DFT results

Formula, Space group, System, Functional, Remark, Result
Ga7AlAs8, #216, "Pt-on-Ga substitution, an ordered alloy, on the 4a site with 4 As neighbours at a mean 2.46 Å", r2SCAN, this charge state isn't settled, Bader charge of the Pt atom (defect charge +1) -0.36 e
ferroelectric LiTaO3, #161, Pt interstitial defect, r2SCAN, the guest may have taken a host atom's site, Bader charge of the Pt atom (defect charge +6) 1.92 e; Bader charge of the Pt atom (defect charge +5) 1.79 e; Bader charge of the Pt atom (defect charge +4) 1.60 e; Bader charge of the Pt atom (defect charge +2) 0.90 e